Computed values

Crystal  System  Method  Remark  Φ_coated − Φ_uncoated (step in E_vac at zero band bending) [eV]
surface-hydroxylated alpha-Al2O3(0001) with bridged OH groups at an areal density of 15.3 nm⁻²  ordered monolayer of the aminosilane C10H16F9NSi (O-H* + R-SiMe2(NMe2) → O-SiMe2R* + HNMe2, R = 1H,1H,2H,2H-perfluorohexyl), grafting density 3.41 molecules/nm², 2 per simulation cell  rev-vdW-DF2  this kind of calculation missed its lab check; such changes were mostly too negative  2.35